Fe1 Nb3 Ru2 Ti6 (No. 65) by r2SCAN (remark: doubtful: it includes the strain energy of another functional's geometry) => formation enthalpy -0.3 eV per atom
Co1 Ni1 (No. 166) by r2SCAN => formation enthalpy 0.0 eV per atom
Br1 F1 Pb1 (No. 63), P21/m before relaxation by HSE06 (remark: doubtful: it includes the strain energy of another functional's geometry) => formation enthalpy -1.7 eV per atom
Al4 As3 Ga1 P2 (No. 160) by HSE06 => formation enthalpy -0.6 eV per atom
TiNbPt3Al3 (Pmm2) by PBEsol => formation enthalpy -0.7 eV per atom
S5 Te1 W2 Zr1 (No. 156) by LDA => formation enthalpy -0.9 eV per atom
Cd2 Cs1 Li2 Rb1 Te4 (No. 21) by PBEsol => formation enthalpy -0.9 eV per atom
Ni5 S2 Ti1 (No. 139) by N12 (remark: doubtful: it includes the strain energy of another functional's geometry) => formation enthalpy -0.4 eV per atom
O6 Ru1 Sr1 Te1 (No. 149) by SevenNet-l3i5 (machine-learned potential) => formation enthalpy -1.5 eV per atom
Al3 Co3 Cu1 W1 (No. 99) by HSE06 (remark: doubtful: it includes the strain energy of another functional's geometry) => formation enthalpy -0.1 eV per atom
Ge3 Si4 Sn5 (No. 156) by MACE-MPA-0 (machine-learned potential) => formation enthalpy 0.1 eV per atom
Cs1 I3 In1 (No. 148) by SevenNet-l3i5 (machine-learned potential) => formation enthalpy -1.1 eV per atom
H6 Pd1 Rb2 (No. 225) by LDA => formation enthalpy -0.4 eV per atom
Er1 I1 Se1 (No. 59) by r²SCAN+D3(BJ) (remark: not the ground state; doubtful: the cells may be in different spin or electronic states, so their differences needn't come from the stated change) => formation enthalpy -2.0 eV per atom
Er1 Ga4 Hf2 (No. 139) by PBEsol (remark: doubtful) => formation enthalpy -0.5 eV per atom
Au3 In1 Mn1 (No. 11) by HSE06 => formation enthalpy -0.3 eV per atom
Ca1 Co1 Cu4 O6 (No. 25) by r2SCAN (remark: doubtful: it includes the strain energy of another functional's geometry) => formation enthalpy -1.2 eV per atom
MgIn2Se4 (P-42m) by HSE06 => formation enthalpy -0.9 eV per atom
HfZrS2Se2 (C2/m) by rev-vdW-DF2 => formation enthalpy -1.5 eV per atom
As1 Mg1 P1 (No. 33) by HSE06 => formation enthalpy -0.4 eV per atom
C1 N1 Nb2 Ti2 (No. 156) by OFR2 => formation enthalpy -1.0 eV per atom
TaW3Te8 (P-6m2) by N12 (remark: doubtful: it includes the strain energy of another functional's geometry) => formation enthalpy -0.2 eV per atom
CsZnAlP2 (C2/m) by PBEsol => formation enthalpy -0.5 eV per atom
Mn3AlB4 (Pmmm) by PET-OMat-S (machine-learned potential) => formation enthalpy -0.4 eV per atom